Calculated properties

Q: What does GGA-PBEsol give for rhombohedral MgSnSSe (space group R3m)?
A: The polycrystalline shear modulus in the Voigt-Reuss-Hill approximation is 31.16 GPa, the Hill-averaged Young's modulus is 80.32 GPa, the c11 is 101.3 GPa, the c12 is 40.86 GPa and the c13 is 47.19 GPa.

Q: What does PET-OMat-S+D3(BJ) (machine-learned potential) give for orthorhombic Ga₂PAs (space group Pmn2₁) (on the lattice of In2PAs)?
A: The polycrystalline shear modulus in the Voigt-Reuss-Hill approximation is 32.77 GPa, the Hill-averaged Young's modulus is 62.95 GPa, the VRH Poisson's ratio is -0.040, the isotropic aggregate VP is 4.093 km/s, the polycrystalline shear wave velocity is 2.949 km/s and the Debye temperature (elastic) is 316.3 K.

Q: What does MACE-MPA-0 (machine-learned potential) give for monoclinic NaLiSc₂Hf₄O₁₂ (space group Pm)?
A: The polycrystalline shear modulus in the Voigt-Reuss-Hill approximation is 89.59 GPa, the Hill-averaged Young's modulus is 224.3 GPa, the VRH Poisson's ratio is 0.252, the isotropic aggregate VP is 6.146 km/s, the polycrystalline shear wave velocity is 3.540 km/s and the Debye temperature (elastic) is 512.4 K.

Q: What does PET-OMat-S (machine-learned potential) give for orthorhombic GaBAsSb (space group Pmm2)?
A: The polycrystalline shear modulus in the Voigt-Reuss-Hill approximation is 39.27 GPa and the Hill-averaged Young's modulus is 99.85 GPa.

Task: estimate the MACE-MPA-0 (machine-learned potential) result for tetragonal Sn₂CGe (space group P4̄m2).
Answer: polycrystalline shear modulus in the Voigt-Reuss-Hill approximation 26.68 GPa, Hill-averaged Young's modulus 71.81 GPa, c11 113.7 GPa, c12 46.04 GPa, c13 67.56 GPa and c33 112.1 GPa

Q: What does PET-OMAD-S (machine-learned potential) give for Zr2Ti3N5 (space group C2/m)?
A: The polycrystalline shear modulus in the Voigt-Reuss-Hill approximation is 138.3 GPa, the Hill-averaged Young's modulus is 350.1 GPa, the VRH Poisson's ratio is 0.266, the isotropic aggregate VP is 8.251 km/s, the polycrystalline shear wave velocity is 4.659 km/s and the Debye temperature (elastic) is 708.5 K.

Q: What does vdW-DF-C09 give for rhombohedral CdCl₂ (space group R3̄m)?
A: The polycrystalline shear modulus in the Voigt-Reuss-Hill approximation is 12.03 GPa, the Hill-averaged Young's modulus is 31.32 GPa, the c11 is 57.40 GPa, the c12 is 22.57 GPa and the c13 is 16.09 GPa.

Task: estimate the PET-OMat-S (machine-learned potential) result for trigonal ZnCdHgSe₃ (space group P3m1).
Answer: polycrystalline shear modulus in the Voigt-Reuss-Hill approximation 17.54 GPa, Hill-averaged Young's modulus 46.67 GPa, c11 71.38 GPa, c12 32.27 GPa, c13 30.72 GPa and c33 83.75 GPa

Q: What does PET-OMAD-S (machine-learned potential) give for trigonal B₅AlN₆ (space group P3m1)?
A: The polycrystalline shear modulus in the Voigt-Reuss-Hill approximation is 235.2 GPa, the Hill-averaged Young's modulus is 566.3 GPa, the c11 is 701.8 GPa, the c12 is 150.4 GPa, the c13 is 65.18 GPa and the c33 is 912.1 GPa.

Q: What does PET-OMat-S (machine-learned potential) give for Mg4CePtAg2 (space group R-3m)?
A: The polycrystalline shear modulus in the Voigt-Reuss-Hill approximation is 15.33 GPa, the Hill-averaged Young's modulus is 43.58 GPa, the c11 is 129.3 GPa, the c12 is 94.60 GPa, the c13 is 74.01 GPa and the c33 is 103.7 GPa.

Task: estimate the GGA-PBEsol result for Zn2STe (space group P3m1).
Answer: polycrystalline shear modulus in the Voigt-Reuss-Hill approximation 26.88 GPa, Hill-averaged Young's modulus 70.15 GPa, c11 96.96 GPa, c12 42.84 GPa and c13 34.74 GPa

As measured, GaN (P63mc) has a Young's modulus of 294 GPa. As measured, GaN (hexagonal, P63mc) has a shear modulus of 121 GPa (Voigt average of measured single-crystal stiffnesses).
Task: estimate the rVV10 result for GaN (space group P-6m2).
Answer: polycrystalline shear modulus in the Voigt-Reuss-Hill approximation 42.25 GPa, Hill-averaged Young's modulus 108.6 GPa, c11 378.0 GPa, c12 190.1 GPa and c13 17.81 GPa

Q: What does PET-OMAD-S (machine-learned potential) give for monoclinic Sr₂Hf₂Pb₂Bi (space group Cc)?
A: The polycrystalline shear modulus in the Voigt-Reuss-Hill approximation is 16.07 GPa, the Hill-averaged Young's modulus is 43.05 GPa, the VRH Poisson's ratio is 0.339, the isotropic aggregate VP is 2.651 km/s, the polycrystalline shear wave velocity is 1.308 km/s and the Debye temperature (elastic) is 142.0 K.

Q: What does PET-OMat-S (machine-learned potential) give for trigonal InGaAlP₃ (space group P3m1) (on the lattice of InGaAlAs3)?
A: The polycrystalline shear modulus in the Voigt-Reuss-Hill approximation is 36.31 GPa, the Hill-averaged Young's modulus is 82.64 GPa, the c11 is 89.65 GPa, the c12 is 14.37 GPa, the c13 is 9.08 GPa and the c33 is 98.09 GPa.

Q: What does PET-OMat-S+D3(BJ) (machine-learned potential) give for trigonal CdHgS₂ (space group P3m1)?
A: The polycrystalline shear modulus in the Voigt-Reuss-Hill approximation is 15.29 GPa, the Hill-averaged Young's modulus is 42.10 GPa, the c11 is 78.38 GPa, the c12 is 50.43 GPa, the c13 is 41.76 GPa and the c33 is 88.48 GPa.

Task: estimate the PET-OMat-S (machine-learned potential) result for hexagonal HfZrFe₂Al₂ (space group P6̄2m).
Answer: polycrystalline shear modulus in the Voigt-Reuss-Hill approximation 43.79 GPa, Hill-averaged Young's modulus 118.5 GPa, c11 188.7 GPa, c12 103.6 GPa, c13 123.8 GPa and c33 141.7 GPa

Task: estimate the LDA result for GaAlN2 (space group P3m1).
Answer: polycrystalline shear modulus in the Voigt-Reuss-Hill approximation 118.2 GPa, Hill-averaged Young's modulus 296.8 GPa, c11 375.6 GPa, c12 134.0 GPa and c13 98.83 GPa

Q: What does GFN1-xTB (tight binding) give for zinc blende SiGe?
A: The polycrystalline shear modulus in the Voigt-Reuss-Hill approximation is 38.98 GPa, the Hill-averaged Young's modulus is 99.93 GPa, the structural energy difference relative to the I4̄m2 form is 20.81 meV per atom, the VRH Poisson's ratio is 0.282 and the Vickers hardness predicted by an empirical model is 5.886 GPa.

Q: What does PET-OMat-S+D3(BJ) (machine-learned potential) give for Al2SeS (space group R3m)?
A: The polycrystalline shear modulus in the Voigt-Reuss-Hill approximation is 20.15 GPa, the Hill-averaged Young's modulus is 49.98 GPa, the c11 is 100.3 GPa, the c12 is 28.88 GPa, the c13 is 8.91 GPa and the c33 is 36.59 GPa.

Q: What does MACE-MPA-0 (machine-learned potential) give for orthorhombic Al₂PCl (space group Pmn2₁)?
A: The polycrystalline shear modulus in the Voigt-Reuss-Hill approximation is 6.39 GPa, the Hill-averaged Young's modulus is 17.41 GPa, the VRH Poisson's ratio is 0.362, the isotropic aggregate VP is 4.016 km/s, the polycrystalline shear wave velocity is 1.868 km/s and the Debye temperature (elastic) is 208.1 K.

Experimentally, ZnSe (F-43m) has a shear modulus of 28.5 GPa (polycrystal) and a Young's modulus of 70.3 GPa.
Q: What does LDA give for hexagonal ZnSe?
A: The polycrystalline shear modulus in the Voigt-Reuss-Hill approximation is 25.00 GPa, the Hill-averaged Young's modulus is 67.85 GPa, the c11 is 112.4 GPa, the c12 is 66.89 GPa and the c13 is 53.84 GPa.

Task: estimate the WC result for trigonal CaMg₂As₂ (space group P3̄m1).
Answer: polycrystalline shear modulus in the Voigt-Reuss-Hill approximation 37.84 GPa, Hill-averaged Young's modulus 91.88 GPa, c11 106.8 GPa, c12 36.37 GPa and c13 27.85 GPa

Q: What does r²SCAN give for trigonal MgSnN₂ (space group P3m1) (on the lattice of MgGeN2)?
A: The polycrystalline shear modulus in the Voigt-Reuss-Hill approximation is 50.77 GPa, the Hill-averaged Young's modulus is 142.5 GPa, the c11 is 352.5 GPa, the c12 is 221.0 GPa and the c13 is 181.8 GPa.

Task: estimate the SevenNet-0 (machine-learned potential) result for monoclinic Sb₂FeAlO₆ (space group C2/m).
Answer: polycrystalline shear modulus in the Voigt-Reuss-Hill approximation 60.20 GPa, Hill-averaged Young's modulus 156.5 GPa, VRH Poisson's ratio 0.300, isotropic aggregate VP 5.987 km/s, polycrystalline shear wave velocity 3.201 km/s and Debye temperature (elastic) 465.8 K

Task: estimate the PET-OMAD-S (machine-learned potential) result for tetragonal TiMoC₂ (space group P4/mmm) (on the lattice of TiZrC2).
Answer: polycrystalline shear modulus in the Voigt-Reuss-Hill approximation 109.5 GPa, Hill-averaged Young's modulus 270.7 GPa, c11 325.8 GPa, c12 73.79 GPa, c13 102.7 GPa and c33 325.7 GPa

Task: estimate the MACE-MPA-0 (machine-learned potential) result for orthorhombic NbW₂MoC₄ (space group Cmm2).
Answer: polycrystalline shear modulus in the Voigt-Reuss-Hill approximation 171.8 GPa and Hill-averaged Young's modulus 451.4 GPa

Task: estimate the PW91 result for cubic Na₃CuBr₄ (space group P4̄3m).
Answer: polycrystalline shear modulus in the Voigt-Reuss-Hill approximation 0.86 GPa, Hill-averaged Young's modulus 2.55 GPa and c44 0.58 GPa

Task: estimate the PET-OMat-S (machine-learned potential) result for orthorhombic Hf₂NbCN₂ (space group Imm2).
Answer: polycrystalline shear modulus in the Voigt-Reuss-Hill approximation 146.0 GPa, Hill-averaged Young's modulus 367.5 GPa, VRH Poisson's ratio 0.258, isotropic aggregate VP 6.220 km/s, polycrystalline shear wave velocity 3.552 km/s and Debye temperature (elastic) 517.4 K

Q: What does PET-OMat-S (machine-learned potential) give for rhombohedral Hf₂NP (space group R3̄m)?
A: The polycrystalline shear modulus in the Voigt-Reuss-Hill approximation is 110.3 GPa, the Hill-averaged Young's modulus is 276.2 GPa, the c11 is 310.2 GPa, the c12 is 110.9 GPa, the c13 is 122.2 GPa and the c33 is 339.4 GPa.

Q: What does PBE+D3(BJ) give for trigonal PtS₂ (space group P3̄m1)?
A: The polycrystalline shear modulus in the Voigt-Reuss-Hill approximation is 48.91 GPa, the Hill-averaged Young's modulus is 115.8 GPa and the structural energy difference relative to the P63mc form is -16.93 meV per atom.

Task: estimate the GFN1-xTB (tight binding) result for monoclinic Ga₈P₇Sb (space group Cm).
Answer: polycrystalline shear modulus in the Voigt-Reuss-Hill approximation 35.22 GPa and Hill-averaged Young's modulus 89.74 GPa

Task: estimate the GGA-PBE result for InAlAsSb (space group Pmm2).
Answer: polycrystalline shear modulus in the Voigt-Reuss-Hill approximation 26.53 GPa and Hill-averaged Young's modulus 67.29 GPa